Calculated properties

When a Si atom (bonded to 4 N at 1.71 to 1.77 Å; 1.3 Å into the amorphous Si3N4 from the interface) in a stack of a-Al₂O₃/a-Si₃N₄ stack is calculated with HSE06 ΔSCF (remark: atoms' shifts narrowly missed their lab check; one small model of the interface; the frozen core made Si's shifts 12% too large in test molecules), the core-level Si 2p binding-energy shift (relative to the mean line inside the amorphous Si3N4) is -0.07 eV.
When interstitial H in a-InGaZnO₄ at a reduced density of 5.53 g/cm³ (168-atom sample no. 5, Fermi level at the conduction band minimum, against ½H2) is calculated with HISS (remark: a learned potential made the glass; not checked against measurements; includes a lasting rearrangement of the glass), the formation energy at the most stable site (charge -1, as a hydroxyl beside two trapped electrons) is -0.74 eV.
When the gas-phase reaction TaI₅ + HCl → TaClI₄ + HI is calculated with r2SCAN-D4//ωB97X-D3(BJ) (remark: the same calculation in ωB97M-V missed its lab check on transition metals' reaction enthalpies), the reaction enthalpy at 298 K is -20.4 kJ/mol.
We ran HSE06 on r2SCAN geometries on an O atom (bonded to 3 In and 1 Zn; 3.75 Å from the defect) at an O vacancy (charge 0; the missing O was bonded to 1 In and 2 Zn; nearest metals In at 1.8 Å, Zn at 1.8 Å, Zn at 2.2 Å, Zn at 2.8 Å and In at 3.4 Å) in a-InGaZnO (In:Ga:Zn = 1:1:2) (remark: such values missed their lab check; a learned potential made the glass) and found that its quadrupole coupling C_Q of ¹⁷O is -2.31 MHz.
When an N DB with three Ga back bonds near the Si₃N₄/GaN interfaces on the polar faces (0.9 Å into the GaN from interface 2, the N face, (000-1), of GaN against Si3N4, total charge 0, reaction: N• + H2 → N-H + H) is calculated with RPBE (remark: one path at one site in one model; the released atom ends up bonded, not free; an end point may not be fully relaxed; not checked against measurements), the forward barrier is 0.24 eV, the reverse barrier is 0.88 eV and the reaction energy (final less initial state) is -0.64 eV.
When a surface Re atom (bonded to 9 Re; level with the surface's top heavy atom; one of 16 alike) of clean Re(0001) is calculated with r2SCAN+rVV10, the shortest bond length Re-Re is 2.63 Å and the longest bond length Re-Re is 2.75 Å.
We ran rev-vdW-DF2//r2SCAN+rVV10 on the etch step (*Si)SiF3 + *Si-F → *Si-*Si + SiF4(g) (SiF4 leaving, with a neighbour's F; once the site has reacted with 2 F2) on F-terminated Si(110) (one F per surface Si atom) (1.25 nm² cell) (remark: r2SCAN+rVV10 missed its lab check on barriers; a higher saddle may lie on the way; may include the relief of strain in an etched pit; the saddle covers only a later part of the step; the saddle covers only part of the step) and found that its reverse barrier (from the adsorbed products) is 2.31 eV.
When gaseous Al(N(CH3)2)2Br (10 Pa in 100 Pa of N2) is calculated with unimolecular rate theory on ωB97M-V//PBE0-D3(BJ) (remark: this method missed its lab check on main-group rates), the log10 of the total one-step unimolecular decomposition rate in s⁻¹ (100 °C) is -11.2, the log10 of the total one-step unimolecular decomposition rate in s⁻¹ (200 °C) is -5.9, the log10 of the total one-step unimolecular decomposition rate in s⁻¹ (300 °C) is -2.5, the log10 of the total one-step unimolecular decomposition rate in s⁻¹ (400 °C) is -0.1 and the temperature at which the total one-step unimolecular decomposition rate reaches 0.01 s⁻¹ is 320 °C.
When an O atom (bonded to 1 In and 2 Ga; to 1 In, 2 Ga and 1 Zn without the defect; 1.84 Å from the defect) at interstitial H (charge +1; as a hydroxyl; nearest metals Zn at 2.2 Å, Ga at 2.5 Å, Ga at 2.8 Å, Zn at 2.8 Å and In at 3.0 Å) in a-InGaZnO (In:Ga:Zn = 3:1:2) is calculated with r²SCAN (remark: not checked against measurements; a learned potential made the glass; without the cell's charged background, about 0.2 eV higher per unit of positive charge; with the core hole its sign may differ), the initial-state O 1s binding-energy shift (relative to its element's mean in the defect-free film) is -0.32 eV and the initial-state O 1s binding-energy shift (relative to the same atom without the defect) is -0.16 eV.
When a single Co adatom on one layer of pseudomorphic Ir on Ru(0001) is calculated with r2SCAN+rVV10 (remark: the added element's arrangement is assumed), the distance to the nearest Ir atom (at its lowest site) is 2.45 Å, the height above the clean surface's outermost atom (at its lowest site) is 1.88 Å, the Bader charge (at its lowest site) is 0.47 e, the magnitude of its Hirshfeld spin moment (at its lowest site) is 2.23 μB and the energy in the hcp hollow less that in the fcc hollow is -0.042 eV.
When an α-In2Se3-type monolayer of Ga2S3 in its polar form (the polar form is taken with its fourfold metal below and sixfold above, in an applied vertical field D/ε0, positive upward, atoms held fixed, steps are vacuum above minus below, without the applied field's own drop) is calculated with r2SCAN+rVV10 (remark: not checked against measurements), the electrostatic potential step at -2 V/nm is -3070.0 mV, the electrostatic potential step at -1 V/nm is -2333.2 mV, the electrostatic potential step at -0.4 V/nm is -1891.1 mV, the electrostatic potential step at 0 V/nm is -1596.5 mV, the electrostatic potential step at 0.4 V/nm is -1302.2 mV and the electrostatic potential step at 1 V/nm is -858.8 mV.
We ran ωB97M-V//ωB97X-D3(BJ) on the gas-phase dissociation GaF2Cl⁻ → GaFCl⁻ + F (remark: not checked against measurements) and found that its dissociation energy at 0 K is 3.94 eV.
We ran r2SCAN+rVV10 with PBEsol's Born charges and ε∞ on anatase TiO2 with 2 Y for Ti and 1 O vacancy in 16 formula units (lowest arrangement found, stress-free, space group P1, the ideal anatase cell's axes a ≤ b, single domain at 0 K and fixed strain) (remark: this method missed its lab check; the anatase cell is probably only metastable; functionals disagree on whether it's polar; the cell is polar, so this may be a frozen ferroelectric's response) and found that its lowest principal static permittivity is 23.3, its middle principal static permittivity is 46.2 and its highest principal static permittivity is 54.1.
We ran r2SCAN+rVV10 on the reaction O-H* + HfCp(NMe2)3 → O-Hf(C5H5)(NMe2)2* + HNMe2 (HfCp(NMe2)3 = (cyclopentadienyl)tris(dimethylamido)hafnium) at a full inhibitor layer of 1,2,4-triazole (bound by triazole + OH* → C2H2N3* + H2O; 3.4 per nm²), less one molecule per cell, on a-SiO₂ with a surface OH coverage of 4.1 per nm² (1.45 nm² cell) (remark: not checked against measurements; from a constrained structure, not a true saddle; one patch of a glass that a learned potential made; the slab has a lower form) and found that its transition-state energy (relative to the separated reactants) is -0.58 eV, its activation barrier (from the adsorbed state) is 0.34 eV and its shift of the transition-state energy by the inhibitor (inhibited less uninhibited surface, each at its best site) is 1.01 eV.
We ran RPBE//r2SCAN+rVV10 on the removal of one surface atom as TaCl(g) on (100) face of cubic TaN carrying 20.8 adsorbed chlorine atoms per nm², with no adsorbates beforehand (0.77 nm² cell) (remark: not checked against measurements; a rebuilt layer, which a real surface needn't reach; an upper bound; r2SCAN+rVV10's magnetism here may be an artefact; the slab may be too thin; the starting surface has a lower form) and found that its removal energy (at the easiest site found, with any ligands taken from the surface) is 5.18 eV.
When polar orthorhombic (Pca21) ZrO2 with Ti on 18.8% of the cation sites (stress-free, one quasi-random Zr26Ti6O64 cell) is calculated with GGA-PBEsol (remark: not checked against measurements), the mean optical permittivity is 5.88.
When the reaction N-H* + AlCl3 → N-AlCl2* + HCl on amorphous Si₃N₄ surface with 4.3 NH₂ nm⁻² and 4.3 NH nm⁻² (1.16 nm² cell, gas at 10 Pa) is calculated with transition-state theory on optB88-vdW//r2SCAN+rVV10 (remark: not checked against measurements; its edge-sharing tetrahedra may be unusually reactive; one patch of a glass that a learned potential made; the adsorbed by-product has given its proton to another atom; the slab has a lower form), the Arrhenius activation energy of desorption of the gaseous product (250 °C) is 0.80 eV and the log10 of the rate constant of desorption of the gaseous product in s⁻¹ (250 °C) is 8.7.
When an inhibitor layer of pivalic acid (bound by tBuCOOH + OH* → C5H9O2* + H2O) on a-Al₂O₃ with a surface OH coverage of 7.2 per nm² (1.11 nm² cell) is calculated with r2SCAN+rVV10 (remark: this method missed its lab check on layers' densities and losses; one patch of a glass that a learned potential made; the slab has a lower form), the reaction energy per added molecule (from 0 to 0.9 per nm²) is -1.00 eV, the reaction energy per added molecule (from 0.9 to 1.8 per nm²) is -0.68 eV, the reaction energy per added molecule (from 1.8 to 2.7 per nm²) is -0.46 eV, the reaction energy per added molecule (from 2.7 to 3.6 per nm²) is -0.17 eV and the reaction energy per added molecule (from 3.6 to 4.5 per nm²) is 2.08 eV.
When H_i in a-In-Ga-O (In:Ga = 2:1) is calculated with HISS (remark: a learned potential made the glass; not checked against measurements; leaves out levels buried in the valence band; some of its traps are shallow in r2SCAN, and may ionise in a larger cell), the standard deviation over sites of the filled Kohn-Sham defect level (charge -1, as a hydroxyl beside two trapped electrons) is 0.51 eV.
We ran LDA on r2SCAN+rVV10 geometries on a shorted FeCAP made of (001)-oriented Pca21 Hf₀.₅Zr₀.₅O₂ and (111)-oriented, titanium-terminated TiN electrodes (8 cation planes thick, ordered alloy, rock-salt TiN strained to fit the film, abrupt single-domain model, polarization counted from cubic fluorite, with 1/2 F added for each outermost cation at its top interface, polarized toward the top interface) (remark: not checked against measurements; sensitive to spin) and found that its out-of-plane electric field in the film (negative if it opposes the polarization) is -0.9 MV/cm.
We ran PBEsol on r2SCAN geometries on Li diffusion via vacancies in tantalum silicide TaSi₂ (P6₂22) (on Si's site, paired with a vacancy of Si) (remark: not checked against measurements; a lower, disordered structure isn't counted) and found that its solute-vacancy binding energy (positive if they attract) is -0.12 eV.
When the gas-phase dissociative ionization e⁻ + ScOCl → ScO + Cl⁺ + 2 e⁻ is calculated with ωB97M-V//ωB97X-D3(BJ) (remark: not checked against measurements), the thermochemical threshold energy at 0 K is 17.83 eV.
When perovskite BaTiO3 with 1 Ba for Ti and 1 O vacancy in 8 formula units (lowest arrangement found, stress-free) is calculated with r2SCAN+rVV10 (remark: not checked against measurements), the energy relative to 0.875 perovskite BaTiO3 + 0.25 rock-salt BaO is 249.3 meV per formula unit.
When the aqueous cleavage of the Si-N bond of Si(OSi(OH)3)(OH)2-NHSiH3 (a cluster model of nitride with silica on it) by HF (3 further explicit waters, etchant at 1 mol/L, associative path) is calculated with LC-ωPBE-D3(BJ)/SMD//B3LYP-D4 (remark: this method missed its lab check), the Gibbs energy of the reactant complex relative to the separated reactants (25 °C) is 22.7 kJ/mol, the Gibbs energy of the first transition state relative to the separated reactants (Si-F forms, 25 °C) is 39.3 kJ/mol, the Gibbs energy of the intermediate relative to the separated reactants (adduct, 25 °C) is -12.5 kJ/mol, the Gibbs energy of the second transition state relative to the separated reactants (Si-N breaks, 25 °C) is 0.6 kJ/mol and the Gibbs energy of the product complex relative to the separated reactants (25 °C) is -31.0 kJ/mol.
When HfCp(NMe2)3 adsorbed on bare CoSi2(111), ending in a Si-Co-Si trilayer (coverage 0.91 per nm², intact) is calculated with r2SCAN+rVV10 (remark: not checked against measurements), the adsorption energy (negative if bound) is -2.27 eV.
We ran RPBE//r2SCAN+rVV10 on the reaction HfCl4 → HfCl3* + Cl* (dissociative adsorption) on amorphous HfO₂ with no terminating surface groups (1.19 nm² cell) (remark: not checked against measurements; includes a rearrangement of the surface; one patch of a glass that a learned potential made) and found that its adsorption energy before reaction (negative if bound) is -0.84 eV.
When the reaction Mo(MeCp)(CO)2(NO) → O* + C8H7MoNO2* (Mo(MeCp)(CO)2(NO) = dicarbonyl(methylcyclopentadienyl)(nitrosyl)molybdenum) on bare Co(0001) (0.84 nm² cell, gas at 10 Pa) is calculated with transition-state theory on optB88-vdW//r2SCAN+rVV10 (remark: r2SCAN+rVV10 missed its lab check on sticking probabilities; other bonds change too; with estimated vibrations), the log10 of the net rate per site in s⁻¹, ignoring competing reactions (150 °C) is 4.2, the log10 of the net rate per site in s⁻¹, ignoring competing reactions (250 °C) is 4.2, the log10 of the net rate per site in s⁻¹, ignoring competing reactions (350 °C) is 4.1 and the log10 of the net rate per site in s⁻¹, ignoring competing reactions (450 °C) is 4.1.
We ran r2SCAN+rVV10 on tetragonal (P42/nmc) ZrO2 with In on 6.25% of the cation sites and compensating vacancies on 1.56% of the O sites (clamped to the polar phase's (111) plane at 0% biaxial strain, in its own lowest orientation, one quasi-random Zr30In2O63 cell) and found that its effective coordination number of In is 6.2, its mean bond length of In is 2.202 Å, its effective coordination number of Zr is 6.6, its mean bond length of Zr is 2.155 Å, its effective coordination number of O is 3.3 and its mean bond length of O is 2.157 Å.
We ran ωB97M-V//ωB97X-D3(BJ) on the gas-phase protolysis TiCpCl3 + CH3OH → Ti(CH3O)CpCl2 + HCl (remark: this method missed its lab check on activation energies) and found that its activation enthalpy at 298 K (from separated reactants, singlet path) is 30.1 kJ/mol.
When F adatom on a freestanding 2H-WSe₂ monolayer is calculated with HSE (remark: such values missed their lab check), the transition level above valence band (+1/0) is 0.18 eV, the transition level below conduction band (+1/0) is 1.89 eV, the transition level relative to the vacuum level (+1/0) is -5.29 eV, the transition level above valence band (0/-1) is 0.73 eV, the transition level below conduction band (0/-1) is 1.35 eV and the transition level relative to the vacuum level (0/-1) is -4.74 eV.
We ran scalar-relativistic MP2 on an isolated neutral Mn–Rb atom pair (lowest electronic state found, relative to the separate atoms) (remark: not checked against measurements) and found that its interaction energy (3.5 Å apart) is 0.006 eV.
When Ni solute at the Σ5(210)[001] STGB in fcc Ag (substituting on the most compressed Ag site, one solute atom per 0.75 nm²) is calculated with r²SCAN (remark: this method missed its lab check), the segregation energy from a substitutional site in bulk Ag (negative if bound) is -0.29 eV.